First-principles data

r²SCAN predicts that niobium dioxyfluoride in P-1, triclinic has an electron effective mass of 1.10 electron masses.
r²SCAN+U+rVV10 gives TlCaMnBr6 (thallium calcium manganese bromide) in P-3, trigonal an electron effective mass of 3.70 electron masses.
r²SCAN+rVV10 predicts that Cs3Y2ScSe6 (cesium yttrium scandium selenide) in C2/m, monoclinic has an electron effective mass of 0.53 electron masses.
r²SCAN+U predicts that Ta2WO6 (tantalum tungsten oxide) in P42/mnm, tetragonal has an electron effective mass of 1.10 electron masses.